Calculated properties

1. La$_5$InS$_4$ in I4/m: PBEsol compression modulus 75 GPa
2. ordered Ta$_{0.5}$Nb$_{0.5}$Si$_2$P$_4$ in Pm: r2SCAN+D4 compression modulus 51 GPa
3. ScHfIrPtSb$_2$ in R3m: r2SCAN compression modulus 145 GPa
4. LuSi$_3$O in P$\bar{3}$m1: r2SCAN+rVV10 compression modulus 110 GPa
5. ordered KIn$_{0.5}$Ga$_{0.5}$Sn$_2$ in P2$_1$2$_1$2$_1$: r2SCAN+rVV10 compression modulus 38 GPa
6. HgCdAs2P2 in Pc: r2SCAN+rVV10 compression modulus 57 GPa
7. MgAl$_3$(NO$_2$)F$_{12}$ in R$\bar{3}$m: r2SCAN+rVV10 compression modulus 67 GPa
8. VClF$_2$ in C2/m: r2SCAN+U+rVV10 compression modulus 38 GPa
9. Li$_2$VO$_2$F in P6$_3$/mmc: r2SCAN+U compression modulus 118 GPa
10. BaSrAuAs in F-43m: r2SCAN+rVV10 compression modulus 45 GPa
11. TiTaNb$_2$C$_2$N$_2$ in R$\bar{3}$m: r2SCAN compression modulus 314 GPa
12. LiLuTi2O6 in Pnma: r2SCAN compression modulus 194 GPa
13. KTlIn$_2$TeSe$_3$ in C2/c: r2SCAN+rVV10 compression modulus 20 GPa
14. MgAlF$_5$ in Immm: r2SCAN compression modulus 110 GPa
15. Ru$_3$OsSi$_4$ in R$\bar{3}$m: r2SCAN compression modulus 290 GPa
16. Y$_3$Cu$_3$O$_8$ in P2$_1$: r2SCAN+U compression modulus 128 GPa
17. Cs$_2$PbGe in I4$_1$cd: r2SCAN+rVV10 compression modulus 14 GPa
18. Gd$_9$Ti$_6$TaO$_{28}$ in P1: r2SCAN compression modulus 147 GPa
19. CsK$_2$Sb in Fm$\bar{3}$m: r2SCAN+rVV10 compression modulus 16 GPa
20. (NH$_4$)$_2$K$_{10}$LiZn$_6$RhF$_{28}$ in P1: r2SCAN+rVV10 compression modulus 59 GPa
21. Mg$_{16}$Cr$_3$S$_{19}$ in R3: r2SCAN compression modulus 81 GPa
22. Ca9Zr5Sn4N18 in C2/m: r2SCAN+rVV10 compression modulus 169 GPa
23. AuCdIn in R-3m: r2SCAN compression modulus 75 GPa
24. chalcopyrite AgAlSe$_2$: r2SCAN compression modulus 59 GPa